formula  theory  mean distance from Lu to its 7 nearest neighbours [Å]
baddeleyite-type lutetium oxide fluoride  DFT (r2SCAN)  2.248